{"formula": "(110)-oriented antifluorite Rb2O surface", "case": "t_film = 4.7 Å", "xc": "HISS", "E_vac − E_CBM [eV]": 0.8}
{"formula": "gamma-WO3", "xc": "HSE06", "remark": "doubtful: it includes the strain energy of another functional's geometry", "formation enthalpy [eV atom⁻¹]": -2.1, "experiment": "formation enthalpy -201.45 kcal/mol (298 K, yellow form)"}